K2AgCuCl5 (space group Cmc21) by r2SCAN+U+rVV10 → heat of formation -1.35 eV atom⁻¹
Hf10FeSb5 (space group I422) by DFT (r2SCAN) → Bader volume averaged over Hf sites 17.3 Å^3, Bader volume averaged over Fe sites 19.0 Å^3, Bader volume averaged over Sb sites 28.4 Å^3
Y<sub>3</sub>Mg<sub>4</sub>Ni<sub>4</sub> (space group Immm) by DFT (r2SCAN) → Bader volume averaged over Y sites 17.4 Å^3, Bader volume averaged over Mg sites 7.7 Å^3, Bader volume averaged over Ni sites 32.5 Å^3
BaSr<sub>2</sub>In<sub>6</sub>O<sub>12</sub> (space group P-6) by DFT (r2SCAN) → bandgap pressure coefficient α<sub>P</sub> 41.5 meV/GPa, calculated V(dE_g/dV) -5.89 eV, calculated direct band gap deformation potential ∂E<sub>g</sub>,dir/∂ln V -6.66 eV, bulk modulus B 142 GPa